Zr2Co2Au in P4/mbm, (100) face, film thickness 3.4 Å / DFT-LDA (remark: doubtful: it includes the strain energy of another functional's geometry) / surface energy 2.56 J/m²
ZrNbO4 in C2/m, neutral Zr vacancy, 36-atom cell, from the pure elements / TM (remark: doubtful: it includes the strain energy of another functional's geometry) / formation energy 3.38 eV
Fe12B5Si in Immm, neutral silicon-on-iron antisite defect (14-fold site), cell size N_atoms = 36 / r2SCAN+rVV10 (remark: doubtful: the cells may differ in a second way, such as a distortion that only some of them made, so their differences needn't come from the stated change) / density of states within about 0.4 eV of the Fermi level 0.525 states/eV per atom / spin polarisation near the Fermi level -33.44 % / net spin moment of the cell 52.05 μB / largest spin moment on one atom 2.732 μB
Sc4PdIn3, (110) film, about 9 Å thick (on the ordered crystal's own axes), with Al for the outermost In / GGA-PBEsol / density of states within about 0.2 eV of the Fermi level 0.880 states/eV per atom
Mg3Ru2Ga3 in P-62m, neutral ruthenium-site vacancy, pure-element reservoirs, 24-atom supercell / GGA-PBEsol / formation energy 0.83 eV
3R-calcium digermanide, (11-20) face, film thickness 9.9 Å / DFT-LDA (remark: doubtful: it includes the strain energy of another functional's geometry) / surface energy 1.07 J/m²
Ti2Pt3Cu3 in R32 / r2SCAN meta-GGA / formation energy -0.60 eV per atom
GdLa2O3 in P-3m1, (10-10) face, film thickness 9.2 Å / HSE06 hybrid DFT / density of states within about 0.2 eV of the Fermi level 0.253 states/eV per atom / spin polarisation near the Fermi level 7.97 %
InGaSSe in P3m1, free-standing 2D crystal, 1 layer thick / rVV10 (remark: doubtful) / ionization energy 6.13 eV
monoclinic tungstia in P2_1/c, rhenium-for-tungsten substitution (site 1 of 2), sublattice concentration 1/8 / GGA-PBEsol (remark: doubtful) / substitution energy 2.15 eV
Na4BrI3 in Pm-3m / HSE06 hybrid DFT / theoretical widest gap near the Fermi level 4.798 eV / theoretical gap between filled and empty levels 4.798 eV
LaPd4Zn8 in C2/m / HSE12s / density of states within about 0.4 eV of the Fermi level 0.399 states/eV per atom
ZnCd5S2SeTe3 in Cm / GGA-PBEsol / formation energy -0.47 eV per atom
1T-platinum disulphide, palladium-for-platinum substitution, dopant: Pd, 11.1% / r2SCAN+D3(BJ) / lattice constant a 3.550 Å / lattice constant c 5.070 Å / mean distance from the doped site to its 6 nearest neighbours 2.393 Å / change in volume per atom -0.452 %
titanite-type CaGe2O5 in C2/c, selenium-for-germanium substitution (6-fold site), sublattice concentration 1/8 / r2SCAN+D3(BJ)-ATM / substitution energy 5.04 eV
TiVMo2N4 in P3m1, manganese-for-vanadium substitution, sublattice concentration 1/4 / r2SCAN meta-GGA / substitution energy 1.78 eV